Computed values

SnSiC2 in P6_3mc by DFT (PBE) => E_f 0.40 eV per atom
CaC2-type LaC2 by DFT (PBEsol) => E_f -0.14 eV per atom; vs measured: formation enthalpy -17 kcal/mol, or -0.246 eV/atom (298 K)
TiSnSe4 in Pmn2_1, ultrathin sheet, 1L nanosheet by optB88-vdW => E_f -0.65 eV per atom
Sc2Ge2S5 in P-3m1 by r2SCAN meta-GGA (remark: doubtful: it includes the strain energy of another functional's geometry) => E_f -1.26 eV per atom